Relaxed structures from a DFT study of an In vacancy near the interface of Al2O3 on cation-terminated In0.5Ga0.5As(001)

They can include metastable forms and reference structures, such as a clean host or a free molecule. Learned potentials proposed many of the starting structures, and made any amorphous part.

A periodic cell (Al58As48Ga28H2In27O98, charge +1), relaxed in r2SCAN:
261
Lattice="11.849 0 0 0 11.7451 0 0.4268 0.5867 31.418" pbc="T T T"
In 6.66 5.776 0.041
Ga 9.049 3.255 0.17
In 11.596 6.639 0.166
O 8.377 10.686 0.336
Ga 3.074 3.517 0.424
In 6.407 11.69 0.665
Ga 2.946 9.226 0.781
Ga 9.447 9.313 1.03
As 10.25 4.856 1.616
As 4.527 5.033 1.634
As 7.703 7.582 1.732
As 1.781 1.811 1.812
As 7.58 1.946 1.769
As 1.479 7.658 1.849
As 4.487 10.604 2.018
In 11.461 9.332 2.922
In 11.799 3.305 3.025
In 5.843 3.373 3.196
Ga 3.016 6.234 3.216
Ga 8.923 6.16 3.305
In 6.026 8.9 3.271
Ga 3.004 0.374 3.388
Ga 8.656 0.662 3.532
As 1.491 10.527 4.538
As 1.657 4.646 4.573
As 10.357 1.873 4.723
As 7.542 4.69 4.716
As 10.335 7.664 4.681
As 7.602 10.526 4.668
As 4.424 1.814 4.755
As 4.328 7.627 4.76
In 0.096 6.164 6.09
Ga 2.901 9.139 6.102
In 5.999 0.281 6.189
In 11.927 0.284 6.15
Ga 2.998 3.251 6.159
Ga 8.916 3.285 6.212
In 5.972 6.166 6.21
Ga 8.993 9.083 6.182
As 1.638 1.787 7.619
As 7.592 1.763 7.647
As 4.358 4.695 7.636
As 10.328 4.737 7.612
As 1.639 7.64 7.61
As 7.563 7.678 7.635
As 4.319 10.573 7.578
As 10.308 10.591 7.624
Ga 3.01 0.316 9.08
Ga 8.953 0.295 9.116
In 5.974 3.238 9.111
In 11.884 3.241 9.11
Ga 3.014 6.182 9.082
Ga 8.949 6.197 9.078
In 5.926 9.125 9.094
In 11.885 9.1 9.096
As 1.636 4.741 10.545
As 7.593 4.731 10.543
As 1.636 10.586 10.536
As 7.566 10.571 10.549
As 4.378 1.764 10.559
As 10.316 1.752 10.584
As 4.383 7.605 10.567
As 10.313 7.618 10.574
In 6.024 0.338 12.032
Ga 3.005 3.268 11.983
Ga 8.961 3.267 12.014
Ga 2.976 9.077 11.969
Ga 8.921 9.075 12.013
In 11.914 0.283 12.077
In 6.021 6.18 12.074
In 11.916 6.173 12.089
As 4.375 10.535 13.351
As 7.604 1.849 13.488
As 1.637 1.857 13.471
As 4.39 4.685 13.477
As 10.337 4.672 13.545
As 1.643 7.679 13.546
As 10.282 10.513 13.481
As 7.631 7.622 13.57
Ga 3.059 0.311 14.736
Ga 8.974 0.328 14.88
Ga 3.037 6.155 14.929
In 5.969 9.174 14.895
In 5.941 3.227 15.013
In 11.915 3.249 15.106
Ga 9.004 6.102 15.066
In 11.773 9.018 15.061
As 1.592 10.727 16.177
As 4.485 1.491 16.33
As 7.459 10.792 16.299
As 4.487 7.591 16.371
As 10.362 1.604 16.487
As 7.634 4.568 16.518
As 1.764 4.733 16.485
As 10.375 7.456 16.687
Ga 2.89 9.091 17.387
Ga 8.755 9.135 17.492
Ga 3.066 2.931 17.633
In 6.411 6.471 17.783
In 0.432 0.501 17.999
Ga 8.884 2.85 17.996
O 1.532 8.034 18.143
In 6.105 0.42 18.273
In 0.529 6.207 18.324
O 7.365 8.195 18.375
O 1.617 2.138 18.587
O 7.881 1.514 18.922
O 4.352 3.371 18.928
H 9.65 3.737 19.013
O 2.811 10.075 19.058
O 8.752 10.183 19.122
O 3.378 6.056 19.5
O 4.363 0.742 19.579
Al 1.371 9.021 19.58
O 5.73 10.278 19.663
O 0.748 4.621 19.773
Al 4.594 4.877 19.777
O 6.092 5.857 19.781
Al 7.221 9.323 19.75
O 11.507 9.341 19.806
O 11.687 11.767 19.934
Al 1.165 2.952 20.089
Al 10.209 10.648 20.11
Al 4.047 10.828 20.116
O 11.846 6.976 20.467
Al 4.419 2.288 20.552
Al 8.064 1.503 20.74
O 6.322 2.253 20.883
O 11.488 2.503 20.871
O 2.32 8.372 20.932
Al 3.129 6.853 20.988
O 9.626 0.503 21.124
O 2.638 2.925 21.073
Al 0.5 5.523 21.248
O 7.229 8.241 21.187
Al 6.25 6.734 21.35
Al 11.044 8.359 21.326
O 4.771 4.062 21.367
O 9.639 9.578 21.425
O 8.616 3.111 21.523
Al 11.459 0.819 21.609
O 3.186 10.692 21.763
Al 6.769 3.72 21.903
O 7.391 11.965 21.903
Al 10.339 3.286 22.003
O 2.166 5.699 21.989
O 4.596 6.925 21.97
O 4.355 1.239 22.147
O 10.993 4.924 22.229
O 1.224 0.962 22.402
Al 3.112 4.09 22.415
O 6.975 5.464 22.359
O 9.923 7.407 22.444
Al 8.532 8.591 22.49
O 0.383 9.09 22.483
Al 2.198 9.299 22.461
Al 6.029 1.118 22.585
Al 2.876 0.46 22.729
Al 9.02 11.522 22.819
O 10.901 11.477 23.085
O 11.059 2.393 23.369
O 6.532 2.736 23.355
O 1.616 3.797 23.518
Al 10.277 6.032 23.456
O 2.986 8.155 23.602
O 4.188 4.729 23.731
O 8.543 10.004 23.671
Al 3.902 6.58 23.771
O 7.673 7.706 23.82
Al 11.831 10.207 23.83
O 8.892 1.227 23.934
Al 1.039 2.12 23.858
Al 7.279 6.017 24.065
O 1.809 10.311 24.083
O 2.759 1.399 24.25
O 6.246 0.481 24.34
O 8.985 5.173 24.261
O 11.757 6.407 24.407
Al 7.38 1.809 24.567
Al 1.239 5.192 24.59
O 5.415 6.821 24.656
Al 10.34 1.726 24.961
O 2.646 6.092 25.143
Al 8.201 8.947 25.101
Al 2.474 8.971 25.086
O 10.902 9.398 25.09
Al 5.122 4.515 25.227
O 6.851 4.761 25.253
O 6.381 9.541 25.409
O 12.139 1.771 25.499
O 9.405 7.515 25.631
Al 3.69 1.439 25.725
Al 11.305 7.721 25.669
Al 8.563 4.151 25.768
Al 5.996 11.227 25.776
O 10.231 3.373 25.909
Al 5.489 8.11 25.865
O 4.668 2.94 25.988
O 7.825 2.496 26.077
O 1.199 4.313 26.129
O 3.785 8.6 26.213
O 4.375 11.649 26.184
O 9.707 0.491 26.251
O 1.226 8.523 26.296
O 12.038 11.072 26.461
Al 10.27 10.498 26.589
O 8.611 9.712 26.712
Al 2.71 5.12 26.824
O 4.565 5.311 26.796
Al 11.745 3.377 26.879
Al 0.81 0.833 27.044
O 2.433 1.577 26.979
O 11.145 6.513 27.034
Al 9.37 6.63 27.136
O 6.611 7.472 27.124
O 6.897 11.964 27.215
Al 8.421 1.214 27.322
O 8.616 5.07 27.333
Al 2.791 7.885 27.591
Al 0.822 9.908 27.656
Al 4.793 3.441 27.799
O 1.957 6.369 27.827
O 11.601 1.944 28.002
Al 5.637 6.257 28.104
Al 7.721 8.886 28.121
O 10.998 9.481 28.057
O 3.092 3.93 28.209
O 4.866 1.787 28.441
Al 12.168 6.075 28.369
O 4.269 7.412 28.443
Al 3.191 1.028 28.464
O 8.686 2.677 28.501
O 6.158 4.498 28.511
O 8.954 7.53 28.53
O 1.634 11.433 28.452
O 12.181 4.311 28.562
O 6.13 9.733 28.608
Al 5.766 11.746 28.639
O 2.016 9.022 28.687
Al 7.913 4.237 28.765
O 9.442 12.156 28.858
O 4.076 11.365 29.101
Al 10.232 1.969 29.165
Al 1.821 3.709 29.432
Al 10.197 8.557 29.395
Al 5.169 8.524 29.483
O 8.651 9.605 29.528
O 11.492 7.083 29.61
Al 2.727 10.361 29.583
O 2.272 1.915 29.843
O 6.263 7.124 29.759
Al 8.512 11.237 29.998
O 6.88 11.984 30.028
O 8.229 4.782 30.467
O 3.958 9.217 30.552
O 10.497 2.684 30.697
O 2.053 4.657 30.863
H 4.501 3.2 31.009
O 10.726 8.924 31.116
O 2.245 11.122 31.2
As 2.997 1.107 31.331

A periodic cell (Al58As48Ga28H2In27O98, charge -2, net moment 1 μB), relaxed in r2SCAN:
261
Lattice="11.849 0 0 0 11.7451 0 0.4268 0.5867 31.418" pbc="T T T"
Ga 2.09 0.74 0.047
Ga 9.084 3.095 0.037
H 3.62 1.14 0.091
In 6.493 5.68 0.064
In 11.535 6.442 0.139
O 7.919 10.656 0.206
In 6.1 0.088 0.514
Ga 2.955 9.296 0.873
Ga 9.051 9.345 0.879
As 4.396 4.579 1.378
As 7.695 1.796 1.689
As 10.226 4.715 1.653
As 1.573 7.518 1.746
As 7.594 7.516 1.773
As 10.724 10.923 1.909
As 0.962 1.026 2.125
As 4.486 10.613 2.144
In 5.96 3.313 3.026
Ga 3.204 6.054 2.994
In 11.866 3.261 3.113
Ga 9.086 0.338 3.262
Ga 8.888 6.063 3.253
In 0.08 9.087 3.292
In 6.052 8.911 3.354
Ga 2.894 0.243 3.475
As 1.757 4.637 4.55
As 4.437 1.787 4.652
As 7.546 4.597 4.728
As 4.342 7.518 4.73
As 10.314 7.549 4.689
As 7.668 10.533 4.668
As 10.321 1.857 4.777
As 1.681 10.408 4.907
In 6.011 0.245 6.093
Ga 3.058 3.202 6.112
In 0.137 6.08 6.065
Ga 8.985 9.056 6.147
In 11.902 0.282 6.163
Ga 8.929 3.211 6.229
In 5.991 6.101 6.168
Ga 3.067 8.977 6.274
As 1.697 1.737 7.62
As 10.359 4.678 7.63
As 7.603 7.599 7.63
As 4.444 10.526 7.645
As 10.327 10.525 7.643
As 7.579 1.692 7.66
As 4.394 4.638 7.651
As 1.665 7.518 7.679
Ga 8.964 0.233 9.103
Ga 3.056 0.255 9.072
In 6 3.181 9.11
In 11.934 3.183 9.094
Ga 3.045 6.082 9.117
Ga 8.995 6.146 9.073
In 11.919 9.044 9.089
In 6.019 9.059 9.117
As 1.669 10.532 10.544
As 4.404 1.716 10.584
As 10.343 1.701 10.579
As 1.663 4.662 10.593
As 7.628 4.679 10.553
As 4.423 7.551 10.577
As 10.345 7.573 10.597
As 7.619 10.513 10.6
In 6.051 0.287 12.036
Ga 3.035 3.201 12.011
Ga 8.995 3.217 12.007
Ga 3.012 9.025 11.964
Ga 8.97 9.024 12.042
In 11.94 0.234 12.062
In 6.054 6.127 12.071
In 11.943 6.124 12.095
As 4.397 10.487 13.367
As 1.656 1.796 13.494
As 7.638 1.802 13.498
As 4.421 4.64 13.495
As 10.322 10.472 13.51
As 10.362 4.624 13.562
As 1.675 7.633 13.559
As 7.659 7.567 13.589
Ga 3.079 12.001 14.753
Ga 9.001 0.285 14.893
Ga 3.063 6.109 14.936
In 5.997 9.126 14.897
In 5.977 3.182 15.015
In 11.942 3.202 15.113
Ga 9.025 6.054 15.075
In 11.815 8.979 15.073
As 1.613 10.694 16.215
As 4.507 1.455 16.336
As 7.47 10.757 16.307
As 4.511 7.553 16.385
As 10.381 1.568 16.507
As 7.651 4.531 16.539
As 1.78 4.702 16.496
As 10.39 7.426 16.693
Ga 2.917 9.052 17.405
Ga 8.776 9.113 17.499
Ga 3.088 2.902 17.632
In 6.431 6.442 17.8
In 0.44 0.475 18.036
Ga 8.895 2.814 18.009
O 1.547 8 18.15
In 6.106 0.392 18.286
In 0.515 6.184 18.32
O 7.397 8.163 18.391
O 1.641 2.115 18.587
O 7.882 1.482 18.924
O 4.366 3.327 18.934
H 9.666 3.707 19.017
O 2.841 10.026 19.081
O 8.774 10.169 19.118
O 3.403 6.016 19.497
O 4.359 0.699 19.594
Al 1.383 8.992 19.583
O 5.755 10.247 19.673
O 0.766 4.614 19.77
Al 4.612 4.831 19.784
O 6.102 5.825 19.79
Al 7.253 9.297 19.765
O 11.529 9.328 19.819
O 11.7 11.756 19.969
Al 1.188 2.944 20.08
Al 10.226 10.64 20.132
Al 4.07 10.787 20.145
O 11.82 6.944 20.457
Al 4.422 2.238 20.582
Al 8.046 1.464 20.751
O 11.496 2.497 20.812
O 6.315 2.203 20.877
O 2.303 8.318 20.933
Al 3.138 6.812 20.983
O 9.608 0.476 21.111
O 2.648 2.921 21.082
O 7.235 8.201 21.19
Al 0.497 5.505 21.255
Al 11.042 8.326 21.328
O 4.794 4.017 21.369
Al 6.24 6.705 21.364
O 9.626 9.519 21.395
O 8.608 3.087 21.493
Al 11.458 0.849 21.658
O 3.227 10.615 21.788
Al 10.333 3.282 21.947
Al 6.75 3.674 21.907
O 7.377 11.909 21.911
O 2.166 5.663 21.976
O 4.59 6.931 21.967
O 4.355 1.174 22.17
O 11 4.904 22.24
O 1.294 0.926 22.385
Al 3.112 4.079 22.434
O 6.971 5.424 22.351
O 9.94 7.373 22.464
Al 8.539 8.535 22.494
O 0.38 9.033 22.5
Al 2.192 9.245 22.462
Al 6.027 1.055 22.64
Al 9.02 11.467 22.807
Al 2.911 12.094 22.826
O 10.907 11.406 23.011
O 11.043 2.286 23.23
O 6.569 2.669 23.345
Al 10.315 6.025 23.515
O 1.636 3.746 23.57
O 2.923 8.108 23.622
O 4.2 4.754 23.686
O 8.582 9.939 23.655
Al 1.087 2.059 23.793
Al 3.831 6.562 23.802
O 7.652 7.663 23.82
Al 11.836 10.184 23.815
O 8.888 1.13 23.943
Al 7.329 5.965 24.044
O 1.824 10.327 24.047
O 8.987 5.145 24.23
O 2.849 1.293 24.352
O 6.233 12.188 24.394
O 11.784 6.342 24.459
Al 7.392 1.764 24.6
Al 1.22 5.099 24.715
O 5.313 6.812 24.716
Al 10.333 1.671 24.925
Al 8.206 8.906 25.099
Al 2.429 8.975 25.101
O 12.124 1.477 25.233
Al 5.07 4.696 25.25
O 2.656 5.96 25.209
O 11.013 9.496 25.194
O 6.83 4.79 25.253
O 6.371 9.544 25.359
O 9.492 7.521 25.599
O 10.27 3.349 25.775
Al 8.567 4.153 25.755
Al 11.434 7.729 25.781
Al 3.763 1.489 25.874
Al 5.417 8.165 25.883
Al 6.155 11.218 25.905
O 7.901 2.517 26.031
O 4.675 3.061 25.963
O 1.27 8.325 26.215
O 3.75 8.737 26.216
O 9.785 0.505 26.312
O 1.117 4.249 26.259
O 4.646 11.847 26.545
Al 10.298 10.496 26.639
O 8.585 9.727 26.65
Al 0.804 0.983 26.814
O 4.546 5.411 26.886
O 12.207 11.084 26.876
Al 11.502 3.58 27.029
Al 2.638 5.127 27
O 2.437 1.52 27.084
O 11.206 6.573 27.149
O 6.553 7.519 27.103
Al 9.449 6.661 27.153
O 8.7 5.084 27.281
O 7.022 12.059 27.257
Al 8.508 1.339 27.458
Al 2.608 8.075 27.62
Al 4.9 3.727 27.744
O 11.642 1.994 27.864
O 1.924 6.438 27.959
Al 7.621 8.913 28.042
O 10.799 9.517 28.132
O 3.142 3.843 28.177
Al 5.577 6.421 28.179
O 6.01 9.78 28.398
Al 5.466 12.141 28.39
O 4.957 2.149 28.482
O 11.619 4.415 28.546
O 8.843 7.548 28.489
O 4.156 7.588 28.458
Al 0.439 10.352 28.464
O 8.416 2.714 28.554
O 6.204 4.74 28.554
Al 3.117 2.042 28.685
Al 12.172 6.108 28.68
O 2.014 9.509 28.688
Al 7.937 4.318 28.762
O 9.394 12.219 28.969
O 3.691 11.984 29.102
Al 10.958 1.218 29.367
Al 5.165 8.66 29.441
Al 10 8.576 29.458
O 8.453 9.652 29.464
O 11.413 7.372 29.599
O 12.121 11.672 29.567
O 6.199 7.245 29.788
Al 2.945 10.595 29.77
Al 8.179 11.3 29.858
O 6.549 12.046 29.883
O 1.861 2.368 29.995
Al 0.565 3.679 30.001
O 10.941 2.689 30.542
O 8.338 4.82 30.462
O 0.934 5.313 30.485
O 4.127 9.489 30.567
O 10.436 8.869 31.189
O 2.343 11.163 31.34

A periodic cell (Al58As48Ga28H2In27O98, charge -2, net moment 1 μB), relaxed in r2SCAN:
261
Lattice="11.849 0 0 0 11.7451 0 0.4268 0.5867 31.418" pbc="T T T"
O 1.636 10.017 0.034
Ga 9.035 3.12 0.086
In 6.523 5.726 0.084
O 7.987 10.649 0.206
In 11.415 6.701 0.254
In 6.176 0.02 0.586
Ga 2.902 9.093 0.951
Ga 9.175 9.423 0.958
As 1.309 1.104 1.633
As 4.565 4.611 1.583
As 10.357 4.668 1.616
As 7.746 1.763 1.737
As 7.7 7.539 1.761
As 10.876 10.966 1.85
As 1.6 7.33 1.902
As 4.454 10.558 2.083
In 0.229 3.049 2.999
In 6.093 3.274 3.166
Ga 3.261 5.958 3.185
Ga 8.993 6.043 3.22
Ga 2.898 0.326 3.325
Ga 9.211 0.291 3.252
In 6.097 8.926 3.311
In 0.155 9.112 3.282
As 1.771 4.538 4.606
As 4.479 1.742 4.656
As 10.415 1.857 4.741
As 10.384 7.555 4.675
As 7.728 10.521 4.653
As 7.676 4.621 4.766
As 4.414 7.548 4.755
As 1.764 10.467 4.848
In 6.071 0.226 6.086
In 0.112 0.273 6.142
Ga 3.115 3.151 6.138
In 0.19 6.069 6.056
Ga 9.032 9.037 6.135
Ga 9.043 3.204 6.231
In 6.059 6.103 6.173
Ga 3.118 9.026 6.254
As 1.743 1.706 7.645
As 7.647 1.69 7.64
As 4.451 4.628 7.644
As 7.659 7.595 7.645
As 10.377 10.518 7.628
As 10.432 4.679 7.653
As 1.722 7.532 7.651
As 4.5 10.532 7.66
Ga 3.104 0.243 9.09
Ga 9.013 0.226 9.089
In 0.146 3.172 9.106
In 6.059 3.17 9.095
Ga 3.095 6.087 9.093
Ga 9.045 6.137 9.081
In 11.963 9.034 9.072
In 6.064 9.05 9.121
As 1.704 10.518 10.549
As 4.451 1.72 10.585
As 10.382 1.696 10.58
As 1.716 4.67 10.59
As 7.668 4.671 10.556
As 4.46 7.547 10.579
As 10.388 7.575 10.6
As 7.662 10.513 10.597
In 6.087 0.281 12.032
Ga 3.076 3.203 12.009
Ga 9.029 3.208 12.006
Ga 3.042 9.015 11.966
Ga 9.004 9.023 12.039
In 11.972 0.225 12.058
In 6.087 6.117 12.066
In 11.98 6.117 12.089
As 4.424 10.486 13.366
As 1.683 1.796 13.49
As 7.665 1.798 13.503
As 4.452 4.639 13.505
As 10.347 10.473 13.514
As 10.39 4.622 13.562
As 1.7 7.628 13.565
As 7.685 7.565 13.588
Ga 3.098 11.998 14.747
Ga 9.018 0.279 14.896
Ga 3.083 6.105 14.937
In 6.016 9.119 14.893
In 6 3.174 15.017
In 11.956 3.19 15.111
Ga 9.046 6.051 15.068
In 11.832 8.972 15.069
As 1.621 10.698 16.212
As 4.507 1.463 16.343
As 7.475 10.761 16.309
As 4.519 7.555 16.389
As 10.382 1.568 16.521
As 7.67 4.529 16.542
As 1.788 4.699 16.492
As 10.396 7.429 16.694
Ga 2.918 9.054 17.4
Ga 8.775 9.115 17.498
Ga 3.078 2.904 17.636
In 6.437 6.435 17.791
In 0.44 0.47 18.038
Ga 8.888 2.814 18.021
O 1.542 8.003 18.141
In 6.089 0.399 18.281
In 0.51 6.183 18.3
O 7.398 8.16 18.391
O 1.624 2.122 18.594
O 7.847 1.502 18.947
O 4.347 3.326 18.951
H 9.655 3.688 19.049
O 2.822 10.037 19.078
O 8.758 10.179 19.121
O 3.359 6.004 19.497
O 4.347 0.708 19.621
Al 1.364 8.997 19.565
Al 7.233 9.303 19.75
O 5.735 10.251 19.665
O 0.716 4.622 19.769
Al 4.583 4.838 19.786
O 6.073 5.83 19.785
O 11.512 9.346 19.809
O 11.684 11.774 19.985
Al 1.155 2.957 20.076
Al 10.208 10.66 20.128
Al 4.051 10.793 20.142
O 11.804 6.963 20.459
Al 4.379 2.248 20.596
Al 8.012 1.482 20.767
O 11.475 2.511 20.839
O 6.276 2.218 20.919
O 2.283 8.324 20.919
Al 3.093 6.806 20.977
O 9.583 0.498 21.123
O 2.607 2.932 21.085
O 7.212 8.217 21.185
Al 0.449 5.515 21.253
Al 6.214 6.719 21.348
Al 11.027 8.346 21.32
O 4.749 4.035 21.384
O 9.619 9.549 21.4
O 8.573 3.1 21.526
Al 11.446 0.861 21.664
O 3.212 10.629 21.786
Al 6.722 3.698 21.933
O 7.346 11.938 21.937
Al 10.304 3.291 21.968
O 2.122 5.663 21.983
O 4.555 6.913 21.95
O 4.297 1.206 22.213
O 10.957 4.918 22.253
O 1.271 0.942 22.427
Al 3.079 4.086 22.429
O 6.923 5.451 22.362
O 9.919 7.398 22.446
Al 2.183 9.255 22.437
Al 8.522 8.563 22.485
O 0.368 9.054 22.496
Al 5.98 1.086 22.642
Al 9.001 11.492 22.806
Al 2.874 12.078 22.872
O 10.891 11.438 23.03
O 11.023 2.303 23.261
O 6.517 2.697 23.378
Al 10.249 6.054 23.513
O 1.621 3.751 23.592
O 2.931 8.127 23.592
O 4.169 4.74 23.716
O 8.571 9.972 23.651
Al 1.059 2.072 23.832
Al 3.856 6.577 23.785
O 7.658 7.704 23.815
Al 11.826 10.206 23.805
O 8.859 1.146 23.956
O 1.825 10.354 24.025
Al 7.209 6.036 24.066
O 8.913 5.2 24.241
O 6.174 0.469 24.414
O 2.8 1.26 24.425
O 11.738 6.367 24.442
Al 7.359 1.767 24.603
O 5.371 6.898 24.616
Al 1.178 5.135 24.682
Al 10.302 1.699 24.928
Al 8.207 8.94 25.09
Al 2.433 8.988 25.063
Al 5.056 4.516 25.231
O 6.777 4.768 25.226
O 2.61 6.027 25.157
O 10.991 9.528 25.183
O 12.098 1.587 25.317
O 6.376 9.575 25.363
O 9.477 7.555 25.578
O 10.208 3.383 25.745
Al 8.501 4.174 25.73
Al 11.412 7.773 25.742
Al 5.424 8.186 25.843
Al 6.114 11.232 25.908
Al 3.691 1.398 25.959
O 7.85 2.525 26.038
O 4.619 2.961 26.037
O 1.259 8.363 26.17
O 3.751 8.742 26.181
O 9.775 0.541 26.328
O 1.091 4.325 26.267
O 4.589 11.764 26.605
O 4.56 5.406 26.746
O 8.584 9.747 26.66
Al 10.288 10.515 26.65
Al 0.73 1.019 26.893
Al 2.658 5.271 26.885
O 12.16 11.109 26.853
Al 11.438 3.641 26.972
O 11.185 6.645 27.119
Al 9.422 6.668 27.116
O 6.556 7.529 27.066
O 2.394 1.452 27.209
O 8.643 5.103 27.258
O 6.971 12.056 27.268
Al 8.457 1.334 27.455
Al 2.609 8.115 27.585
Al 4.847 3.626 27.773
O 11.627 2.109 27.946
O 1.887 6.496 27.918
Al 7.614 8.908 28.034
Al 5.585 6.372 28.095
O 3.163 4.115 28.195
O 10.813 9.517 28.151
O 4.16 7.539 28.392
O 5.981 9.787 28.417
Al 0.461 10.359 28.439
O 11.367 4.507 28.485
O 6.162 4.663 28.49
O 8.844 7.548 28.464
Al 5.453 11.957 28.464
O 4.773 2.051 28.574
O 8.4 2.699 28.551
Al 12.121 6.132 28.599
O 1.999 9.471 28.664
Al 7.919 4.304 28.754
Al 3.043 1.609 28.879
O 9.356 12.162 28.935
O 3.699 11.739 29.256
Al 10.875 1.172 29.375
Al 5.163 8.587 29.427
Al 9.993 8.561 29.449
O 8.433 9.614 29.474
O 12.17 11.753 29.456
O 6.208 7.168 29.725
O 11.376 7.276 29.662
Al 12.181 3.526 29.755
O 1.919 2.611 29.853
Al 8.173 11.258 29.882
O 6.559 12.018 29.92
Ga 2.796 4.368 30.02
Al 2.87 10.385 29.959
O 1.113 5.093 30.223
O 10.831 2.631 30.507
O 8.299 4.808 30.454
O 4.156 9.303 30.623
H 4.035 4.644 30.84
O 10.479 8.932 31.161
